Simulation summary

Sn2Rb5I3 in C2 / r²SCAN+rVV10 / volume per atom 48 Å³ per atom
lithium boronitride in C2/m / HSE06, on the structure from r²SCAN+rVV10 / ε∞ (HSE06) 3.58
Pb2BiVO6 in Cmc21 / r2SCAN meta-GGA / volumetric mass density 7.77 g/cm3 / E_hull (compound itself excluded from the hull) 7 meV per atom / energy of cohesion 4.76 eV/atom
RbFeC2O6 in P-42_1m / r2SCAN meta-GGA / heat of formation -1.6 eV/atom
MnBeSiO4 in I-4 / r²SCAN+U / heat of formation -2.8 eV/atom
Y4N2S3 in C2/m / DFT (PBE) / volume per atom 21 Å³ per atom
vacancy-ordered double perovskite Rb2SnBr6 in Fm-3m / an optimally tuned hybrid (PBE-based) / tuned short-range Fock exchange fraction α 40.9 % / quadratic spread of the Wannier function used to tune the functional 1.74 Å²
silver(I) iodate in R3c / r²SCAN+rVV10 / heat of formation -0.3 eV/atom; vs observed: AgIO3 (Pca21): formation enthalpy -42.02 kcal/mol (298 K)